{"formula": "La2Pd4As3Te", "sg": "P-4m2", "xc": "HISS", "DOS near EF (about ±0.4 eV) [states/eV per atom]": 0.363}
{"formula": "BaCu", "sg": "R-3m", "case": "La substituting for Ba, 1 in 14", "xc": "LDA", "DOS near EF (about ±0.4 eV) [states/eV per atom]": 0.804}
{"formula": "monoclinic Mg2Pd5Ag4Au", "sg": "Cm", "xc": "r²SCAN", "DOS near EF (about ±0.4 eV) [states/eV per atom]": 0.319, "ΔE_mix vs. C2/m Mg2Pd5Au5 and C2/m Mg2Pd5Ag5 [meV per atom]": -6.388}
{"formula": "orthorhombic Ir2Si", "sg": "Pnma", "xc": "LDA", "DOS near EF (about ±0.4 eV) [states/eV per atom]": 0.491}
{"formula": "Ga6PSb5", "sg": "Pm", "case": "neutral Sb vacancy (site 1 of 5), 24-atom cell", "xc": "GGA-PBEsol", "DOS near EF (about ±0.4 eV) [states/eV per atom]": 0.320}
{"formula": "rhombohedral Hf4Zr2TiN7", "sg": "R3m", "case": "C substituting for N (site 4 of 7), 14.3% C", "xc": "LDA", "DOS near EF (about ±0.4 eV) [states/eV per atom]": 0.312}
{"formula": "HfSi2", "sg": "C2/c", "xc": "optPBE-vdW", "DOS near EF (about ±0.4 eV) [states/eV per atom]": 0.267}
{"formula": "tetragonal Ti2Ni2Al", "sg": "P4/mbm", "case": "Cu substituting for Ni, 1 in 12", "xc": "HSE", "DOS near EF (about ±0.4 eV) [states/eV per atom]": 0.431}
{"formula": "Ga3N2P", "sg": "P3m1", "xc": "BEEF-vdW", "DOS near EF (about ±0.4 eV) [states/eV per atom]": 0.060}
{"formula": "monoclinic NiAg5Cu6Sn4", "sg": "Pm", "xc": "GGA-PBEsol", "DOS near EF (about ±0.4 eV) [states/eV per atom]": 0.314}
{"formula": "monoclinic Hf4Zr4CN7", "sg": "Cm", "case": "neutral vacant Zr site (site 2 of 4), 48-atom cell", "xc": "HISS", "DOS near EF (about ±0.4 eV) [states/eV per atom]": 0.207}
{"formula": "Ti3Ir2NiInAl2", "sg": "Amm2", "xc": "OFR2", "DOS near EF (about ±0.4 eV) [states/eV per atom]": 0.406}
{"formula": "rhombohedral Sc3Ge2", "sg": "R-3", "case": "Ta substituting for Sc (13-fold site), 1 in 18", "xc": "HISS", "DOS near EF (about ±0.4 eV) [states/eV per atom]": 0.419}
{"formula": "IrGe4", "sg": "P3121", "case": "Ca substituting for Ir, 1 in 6", "xc": "SCAN", "DOS near EF (about ±0.4 eV) [states/eV per atom]": 0.304}
{"formula": "cubic Zr2TiAl", "sg": "Fm-3m", "xc": "GGA-PBEsol", "DOS near EF (about ±0.4 eV) [states/eV per atom]": 1.253, "DOS spin polarization near EF [%]": 5.49, "largest local spin magnetic moment μ_spin [μB]": 0.972}
{"formula": "cubic Ti6IrPd", "sg": "Pm-3", "case": "neutral Pd-on-Ti antisite defect, 32-atom cell", "xc": "rev-vdW-DF2", "DOS near EF (about ±0.4 eV) [states/eV per atom]": 1.267}
{"formula": "rhombohedral BaSrZnAl", "sg": "R3m", "case": "K substituting for Sr, 1 in 7", "xc": "GGA-PBEsol", "DOS near EF (about ±0.4 eV) [states/eV per atom]": 0.989}
{"formula": "gamma-Nb5Si3", "case": "Cu substituting for Si, 1 in 12", "xc": "GGA-PBEsol", "remark": "doubtful: the average over energy may be far from the value at the Fermi level itself, and can even change the other way", "DOS near EF (about ±0.4 eV) [states/eV per atom]": 0.731}
{"formula": "orthorhombic In2BiSe4", "sg": "Imma", "xc": "r²SCAN+SOC", "DOS near EF (about ±0.4 eV) [states/eV per atom]": 0.311}
{"formula": "Y2Pd3RhGe4", "sg": "P-4m2", "xc": "HSE", "DOS near EF (about ±0.4 eV) [states/eV per atom]": 0.386}
{"formula": "monoclinic Hf7ZrSi2C4", "sg": "Cm", "xc": "r²SCAN+SOC", "DOS near EF (about ±0.4 eV) [states/eV per atom]": 0.382}
{"formula": "NbRu2Al", "sg": "Fm-3m", "case": "Mg substituting for Al, 1 in 8", "xc": "HSE", "DOS near EF (about ±0.4 eV) [states/eV per atom]": 0.170}
{"formula": "trigonal Zr6PtSb2", "sg": "P31m", "xc": "r²SCAN+SOC", "DOS near EF (about ±0.4 eV) [states/eV per atom]": 0.659}
{"formula": "rhombohedral ordered Ta0.25Nb0.75S2", "sg": "R3m", "xc": "rev-vdW-DF2", "remark": "doubtful: the cells may differ in a second way, such as a distortion that only some of them made, so their differences needn't come from the stated change", "DOS near EF (about ±0.4 eV) [states/eV per atom]": 0.685, "ΔE_mix vs. R3m TaS2 and R3m NbS2 [meV per atom]": -2.489}
{"formula": "tetragonal InAl5", "sg": "P4/mmm", "case": "neutral vacant Al site (site 3 of 3), 54-atom cell", "xc": "r²SCAN", "remark": "doubtful", "DOS near EF (about ±0.4 eV) [states/eV per atom]": 0.354}
{"formula": "Ca2CdHgGe2", "sg": "P-4m2", "xc": "LAK", "DOS near EF (about ±0.4 eV) [states/eV per atom]": 0.214}
{"formula": "tetragonal rutile VO2", "case": "W substituting for vanadium, 25% W", "xc": "GGA-PBEsol", "DOS near EF (about ±0.4 eV) [states/eV per atom]": 0.495, "DOS spin polarization near EF [%]": 57.23, "M_tot per cell [μB]": 4.623, "largest local spin magnetic moment μ_spin [μB]": 1.417}
{"formula": "B2 NiMn", "sg": "Pm-3m", "case": "Cu substituting for Mn, 1 in 16", "xc": "r²SCAN+rVV10", "DOS near EF (about ±0.4 eV) [states/eV per atom]": 0.444, "DOS spin polarization near EF [%]": -29.19, "M_tot per cell [μB]": 71.36, "largest local spin magnetic moment μ_spin [μB]": 3.804}
{"formula": "tetragonal TiTaMo2", "sg": "P4/mmm", "case": "Nb substituting for Ta, 1 in 8", "xc": "mBEEF", "DOS near EF (about ±0.4 eV) [states/eV per atom]": 1.181}
{"formula": "Ni3In", "sg": "Pm-3m", "xc": "vdW-DF2", "DOS near EF (about ±0.4 eV) [states/eV per atom]": 1.133, "DOS spin polarization near EF [%]": -22.14, "largest local spin magnetic moment μ_spin [μB]": 0.189}
{"formula": "triclinic SrLaGa2", "sg": "P-1", "case": "Ge substituting for Ga (8-fold site), 1 in 16", "xc": "r²SCAN", "DOS near EF (about ±0.4 eV) [states/eV per atom]": 0.675}
{"formula": "tetragonal YCoSi", "sg": "P4/nmm", "xc": "LDA", "DOS near EF (about ±0.4 eV) [states/eV per atom]": 0.822}